Calculated properties

At the r²SCAN level, La2YIr4Ge3 (P-4m2, tetragonal) shows a CIELAB lightness of 74, a CIE 1976 a* coordinate of -5, a b* value of 1 and a chroma C* of 5. At the r²SCAN level, Y4C2O (Imma, orthorhombic) shows a CIELAB lightness of 62, a CIE 1976 a* coordinate of 2, a b* value of 3 and a chroma C* of 4. At the r²SCAN+rVV10 level, CaBi (P6_3/mmc, hexagonal) shows a CIELAB lightness of 68, a CIE 1976 a* coordinate of 10, a b* value of -4 and a chroma C* of 11. According to r²SCAN, Ti4GeN2S (P-6m2) has a CIELAB lightness of 80, a CIE 1976 a* coordinate of -1, a b* value of 9 and a chroma C* of 10. According to r²SCAN, Y6InS4 (Cmcm, orthorhombic) has a CIELAB lightness of 76, a CIE 1976 a* coordinate of 0.00, a b* value of 16 and a chroma C* of 16. At the r²SCAN level, Y2Ni3PtIn2 (P3m1, trigonal) shows a CIELAB lightness of 78, a CIE 1976 a* coordinate of -2, a b* value of 7 and a chroma C* of 7. At the r²SCAN level, La3Pd3Pt (Imm2, orthorhombic) shows a CIELAB lightness of 75, a CIE 1976 a* coordinate of -1, a b* value of -1 and a chroma C* of 1. At the r²SCAN level, ZrTi3N (Pm-3m, cubic) shows a CIELAB lightness of 78, a CIE 1976 a* coordinate of 1, a b* value of -3 and a chroma C* of 4. At the r²SCAN level, MgIr2Al (P4/mmm) shows a CIELAB lightness of 73, a CIE 1976 a* coordinate of -3, a b* value of -1 and a chroma C* of 3. According to r²SCAN, Ba2Cr2OSe2F2 (I4/mmm, tetragonal) has a CIELAB lightness of 55, a CIE 1976 a* coordinate of -5, a b* value of 5 and a chroma C* of 7. According to r²SCAN, YGa2 (P6/mmm) has a CIELAB lightness of 74, a CIE 1976 a* coordinate of -2, a b* value of 4 and a chroma C* of 4. At the r²SCAN level, Ag6GaSb (P4/mmm) shows a CIELAB lightness of 82, a CIE 1976 a* coordinate of 6, a b* value of -1 and a chroma C* of 6. At the r²SCAN level, TaCrMnGa (F-43m, cubic) shows a CIELAB lightness of 79, a CIE 1976 a* coordinate of -1, a b* value of -2 and a chroma C* of 2. According to r²SCAN, HoAsSe (Pnma) has a CIELAB lightness of 73, a CIE 1976 a* coordinate of -2, a b* value of 13 and a chroma C* of 13. At the r²SCAN level, V3C (Pmmn, orthorhombic) shows a CIELAB lightness of 80, a CIE 1976 a* coordinate of 0.00, a b* value of 2 and a chroma C* of 2. According to r²SCAN, La3PdPt2Pb3 (P-62m, hexagonal) has a CIELAB lightness of 77, a CIE 1976 a* coordinate of 2, a b* value of 6 and a chroma C* of 7.